At the ωB97M-V//r2SCAN+rVV10 level, the reaction N-H* + TaCl5 → N-TaCl4* + HCl on amorphous Si3N4 with 4.3×10¹⁴ cm⁻² NH2 and 4.3×10¹⁴ cm⁻² NH (1.16 nm² periodic slab model) (remark: not checked against measurements; its edge-sharing tetrahedra may be unusually reactive; one patch of a glass that a learned potential made; the adsorbed by-product has given its proton to another atom; the slab has a lower form) shows a reaction energy to the adsorbed products, relative to the separated reactants of -1.44 eV and an energy required to desorb the gaseous product of 0.48 eV.

At the optB88-vdW//rev-vdW-DF2 level, the H-elimination step cyclo[CH2CH2CH2CH2CH]* → cyclo[CH2CH2CH2CHCH]* + H* on an Ir(211) slab (remark: not checked against measurements) shows a reaction energy E_rxn, non-interacting separate adsorbates of -0.90 eV.

According to r2SCAN+rVV10//rev-vdW-DF2, the elementary step SiHOH* + * → OH* + SiH* on Mo(111) (remark: not checked against measurements) has a reaction energy E_rxn, non-interacting separate adsorbates of -0.32 eV.

At the r2SCAN+rVV10//rev-vdW-DF2 level, the reaction SiH3Cl* → SiH2Cl* + H* on Si-terminated C54-TiSi2(111) precovered with 8.8 Si per nm² (1.36 nm² cell) (remark: not checked against measurements) shows a reaction energy E_rxn, non-interacting separate adsorbates of -0.69 eV.

According to HSE06-D3(BJ)//r2SCAN+rVV10, the etch step (*Si)GeBr3 → *SiBr + GeBr2(g) (GeBr2 leaving) on Si(111) whose top-layer Si atoms each carry one H (in-plane supercell area: 1.15 nm2) (remark: r2SCAN+rVV10 missed its lab check on desorption) has a reaction energy including product desorption of 1.00 eV and a ΔE_des of the gaseous product of 0.54 eV.

At the r2SCAN on r2SCAN+rVV10 geometries level, the reaction Si-O + HF → Si-F + H-O of one molecule with one Si-O bond in amorphous MgSiO3 network (at one 1.64 Å bond between the attacked Si (bonded to 4 O) and the leaving O (bonded to 1 Si and 2 Mg, at 125° and 141° to the bond), selected for its low transition state) (remark: the same calculation in r2SCAN+rVV10 missed its lab check on reaction energies; a learned potential made the glass; other bonds change too; the search is unsure in glasses with a metal; the molecule splits at another bond first) shows a reaction energy ΔE referenced to the isolated molecule and the bare glass, negative if favorable of -0.94 eV.

According to RPBE//rev-vdW-DF2, the elementary step C2H5* + * → CH3* + CH2* on Ru(10-11) (remark: not checked against measurements) has a reaction energy E_rxn, non-interacting separate adsorbates of -0.31 eV.

At the r2SCAN+rVV10 level, the reaction PH3(g) → PH2* + H* (dissociative adsorption) at the two atoms of one dimer (bare Si and bare Si) on clean Si(001)-2×1, with one Sb atom in the nearest like top site that isn't bonded to the site (2.36 nm² cell) (remark: not checked against measurements) shows an energy of reaction, from isolated reactants to product of -2.44 eV.

According to rev-vdW-DF2, the Langmuir–Hinshelwood step acac(a) + CH3CH2OH(a) → Hacac(a) + CH3CH2O(a) over Rh(111) (Hacac: acetylacetone (enol), acac: acetylacetonate) (remark: not checked against measurements) has a reaction energy E_rxn, non-interacting separate adsorbates of -0.13 eV.

According to r2SCAN+rVV10//rev-vdW-DF2, CH3CH2CH2* dissociation to CH3CHCH2* + H* on the NiAl(110) surface exposing both Al and Ni (remark: not checked against measurements) has a reaction energy E_rxn, non-interacting separate adsorbates of -0.04 eV.

At the r2SCAN on r2SCAN+rVV10 geometries level, the reaction Si-O + NH3 → Si-NH2 + H-O of one molecule with one Si-O bond in Si42C10O64 model of amorphous silicon oxycarbide containing 9 at.% carbon and no hydrogen (one bond selected for low TS and product energies, r = 1.68 Å, CN(attacked Si) = 3 O + 1 C, CN(leaving O) = 2 Si, angle at the leaving atom 125°) (remark: the same calculation in r2SCAN+rVV10 missed its lab check on reaction energies; the glass is a bond-switching model) shows a reaction energy ΔE referenced to the isolated molecule and the bare glass, negative if favorable of -0.90 eV.

According to RPBE//rev-vdW-DF2, MoO2Cl(a) → MoOCl(a) + O(a) on the Si-terminated (112) face of the tetragonal polymorph of MoSi2 (remark: this method puts whole depositions too far uphill; the surface itself rearranges) has a reaction energy E_rxn, non-interacting separate adsorbates of -0.04 eV.

At the r2SCAN+rVV10//rev-vdW-DF2 level, splitting of chemisorbed CH3Cl into adsorbed CH3 and a chlorine adatom on Al-terminated θ-CuAl2(001) (remark: not checked against measurements) shows a reaction energy E_rxn, non-interacting separate adsorbates of -2.01 eV.

At the optB88-vdW//rev-vdW-DF2 level, dissociation of adsorbed C2H6 into 2 adsorbed CH3 on the Si-terminated tetragonal WSi2(112) surface (remark: not checked against measurements) shows a reaction energy E_rxn, non-interacting separate adsorbates of -1.35 eV.

At the r2SCAN+rVV10 level, the reaction [C6H5N]H* + HfCl4 → [C6H5N]HfCl3* + HCl at a full inhibitor layer of aniline (bound by aniline + OH* → C6H6N* + H2O; 2.3 per nm²) on m-ZrO2(-111) hydroxylated with 4.5 bridging OH nm⁻² (1.33 nm² periodic slab model) (remark: not checked against measurements) shows a ΔE_rxn (separated reactants → separated products) of -0.88 eV.

According to r2SCAN+rVV10, the reaction O-H* + Ru(EtCp)2 → O-Ru(EtCp)* + EtCpH (Ru(EtCp)2 = bis(ethylcyclopentadienyl)ruthenium) at a full inhibitor layer of bis(dimethylamino)dimethylsilane (bound by SiMe2(NMe2)2 + H* → SiC4H12N* + C2H7N; 1.7 per nm²) on amorphous HfO2 with 6.7 OH per 100 Å² of surface (1.19 nm² periodic slab model) (remark: not checked against measurements; a surface atom is drawn up, over an unknown barrier; one patch of a glass that a learned potential made; the separated products may be too high) has a ΔE_rxn (separated reactants → separated products) of 3.40 eV.